{"formula": "clean α-Al2O3(0001) surface", "case": "surface Al atom (bonded to 3 O, and to C of the adsorbate; 0.4 Å above the adsorbate-free surface's top heavy atom) beside intact adsorbed ZrCp(NMe2)3, at a coverage of 0.73/nm²", "xc": "r2SCAN ΔSCF on r2SCAN+rVV10 geometries", "remark": "its lab check passed, but had no case like this; partly dissociated, with a bond stretched by over 18%; at best metastable, as a reacted form is lower", "Al 2p3/2 core-level shift with respect to the substrate line [eV]": -0.43, "initial-state term of ΔE_B(Al 2p3/2) relative to the substrate line [eV]": -0.37, "relaxation contribution to the Al 2p3/2 chemical shift with respect to the substrate peak [eV]": -0.06}